Computed values

crystal; space group; theory; result
MnV3S6; P6322, no. 182; r²SCAN; "average Bader volume per Mn atom 10.9 Å³; average Bader volume per V atom 9.3 Å³; average Bader volume per S atom 21.8 Å³"
MgGa12; Im-3, no. 204; r²SCAN; "average Bader volume per Mg atom 5.8 Å³; average Bader volume per Ga atom 19.2 Å³"
TaAsO4; P-1, no. 2; r²SCAN; "average Bader volume per Ta atom 9.4 Å³; average Bader volume per As atom 15.1 Å³; average Bader volume per O atom 14.3 Å³"
GeNTe; C2/m, no. 12; r2SCAN+rVV10; "average Bader volume per Ge atom 21.5 Å³; average Bader volume per N atom 19.2 Å³; average Bader volume per Te atom 38.5 Å³"
C11H14BrKN4O2Pt; C2/m; r2SCAN+rVV10; average Bader volume per Br atom 46.0 Å³
La2PtCu3; Fmmm, no. 69; r²SCAN; "average Bader volume per La atom 22.0 Å³; average Bader volume per Pt atom 27.1 Å³; average Bader volume per Cu atom 18.5 Å³"
SrLa2Fe2O7; I4/mmm; r2SCAN+U; "average Bader volume per Sr atom 16.3 Å³; average Bader volume per La atom 18.0 Å³; average Bader volume per Fe atom 7.2 Å³; average Bader volume per O atom 12.9 Å³"
Ti3VS4; P2/m; r²SCAN; "average Bader volume per Ti atom 10.1 Å³; average Bader volume per V atom 10.4 Å³; average Bader volume per S atom 20.4 Å³"
CoHf6N4; Cmcm; r²SCAN; "average Bader volume per Co atom 20.7 Å³; average Bader volume per Hf atom 12.9 Å³; average Bader volume per N atom 12.2 Å³"
CuZnSn2As4; I-4, no. 82; r2SCAN+rVV10; "average Bader volume per Cu atom 15.7 Å³; average Bader volume per Zn atom 16.1 Å³; average Bader volume per Sn atom 24.7 Å³; average Bader volume per As atom 28.1 Å³"
MgIrPtZn; F-43m, no. 216; r²SCAN; "average Bader volume per Mg atom 4.7 Å³; average Bader volume per Ir atom 21.1 Å³; average Bader volume per Pt atom 20.9 Å³; average Bader volume per Zn atom 10.3 Å³"
CoIrBi6; C2/m, no. 12; r2SCAN+rVV10; "average Bader volume per Co atom 14.5 Å³; average Bader volume per Ir atom 23.5 Å³; average Bader volume per Bi atom 29.8 Å³"
CsNa2Cd2Cl7; I4/mmm; r2SCAN+rVV10; "average Bader volume per Cs atom 37.8 Å³; average Bader volume per Na atom 8.5 Å³; average Bader volume per Cd atom 15.8 Å³; average Bader volume per Cl atom 31.3 Å³"
Ti8In; I4/mmm; r²SCAN; "average Bader volume per Ti atom 16.4 Å³; average Bader volume per In atom 27.6 Å³"
NbMn2Co3; Cmmm, no. 65; r²SCAN; "average Bader volume per Nb atom 13.1 Å³; average Bader volume per Mn atom 11.4 Å³; average Bader volume per Co atom 13.6 Å³"
Ti6Fe5Ga; Immm, no. 71; r²SCAN; "average Bader volume per Ti atom 10.4 Å³; average Bader volume per Fe atom 17.2 Å³; average Bader volume per Ga atom 18.5 Å³"
Zr4NiC3; P63/mmc, no. 194; r²SCAN; "average Bader volume per Zr atom 12.4 Å³; average Bader volume per Ni atom 20.2 Å³; average Bader volume per C atom 14.6 Å³"
Na2NpSe3; C2/m, no. 12; r2SCAN+rVV10; "average Bader volume per Na atom 9.6 Å³; average Bader volume per Np atom 20.2 Å³; average Bader volume per Se atom 38.2 Å³"
RaSr2OsO6(O2); P2/m; r²SCAN; "average Bader volume per Ra atom 25.8 Å³; average Bader volume per Sr atom 15.7 Å³; average Bader volume per Os atom 8.8 Å³; average Bader volume per O atom 13.0 Å³"
Pt3Cu4; Imm2, no. 44; r²SCAN; "average Bader volume per Pt atom 16.5 Å³; average Bader volume per Cu atom 10.8 Å³"
Ag2CdSnSe2S2; C2, no. 5; r2SCAN+rVV10; "average Bader volume per Ag atom 22.8 Å³; average Bader volume per Cd atom 21.3 Å³; average Bader volume per Sn atom 20.2 Å³; average Bader volume per Se atom 32.0 Å³; average Bader volume per S atom 27.4 Å³"
Ti3Nb3Au; P-1; r²SCAN; "average Bader volume per Ti atom 12.2 Å³; average Bader volume per Nb atom 19.5 Å³; average Bader volume per Au atom 25.4 Å³"
La2Cu3InGa4; P-4m2, no. 115; r²SCAN; "average Bader volume per La atom 22.4 Å³; average Bader volume per Cu atom 17.2 Å³; average Bader volume per In atom 22.2 Å³; average Bader volume per Ga atom 18.9 Å³"
Fr2MoOF5; I4mm; r2SCAN+U; "average Bader volume per Fr atom 40.3 Å³; average Bader volume per Mo atom 9.3 Å³; average Bader volume per O atom 17.9 Å³; average Bader volume per F atom 16.6 Å³"
Sr2Nb2O7; Cmc21, no. 36; r²SCAN; "average Bader volume per Sr atom 16.5 Å³; average Bader volume per Nb atom 9.2 Å³; average Bader volume per O atom 14.5 Å³"
LaPd2Au; R-3m; r²SCAN; "average Bader volume per La atom 21.2 Å³; average Bader volume per Pd atom 20.3 Å³; average Bader volume per Au atom 23.3 Å³"
TaV3Te8; R-3m; r2SCAN+rVV10; "average Bader volume per Ta atom 15.5 Å³; average Bader volume per V atom 11.5 Å³; average Bader volume per Te atom 34.6 Å³"
NiAs-type BeTe; -; r²SCAN; "average Bader volume per Be atom 3.7 Å³; average Bader volume per Te atom 35.1 Å³"
AgBiO2; P21/m, no. 11; r2SCAN+rVV10; "average Bader volume per Ag atom 22.9 Å³; average Bader volume per Bi atom 20.6 Å³; average Bader volume per O atom 13.0 Å³"
ZnGa12Al6; R-3, no. 148; r²SCAN; "average Bader volume per Zn atom 15.4 Å³; average Bader volume per Ga atom 19.7 Å³; average Bader volume per Al atom 14.2 Å³"
Ra3VO5; I4/mcm, no. 140; r2SCAN+U; "average Bader volume per Ra atom 27.0 Å³; average Bader volume per V atom 8.3 Å³; average Bader volume per O atom 16.2 Å³"
TaV3Se8; R-3m, no. 166; r2SCAN+rVV10; "average Bader volume per Ta atom 12.9 Å³; average Bader volume per V atom 9.9 Å³; average Bader volume per Se atom 27.3 Å³"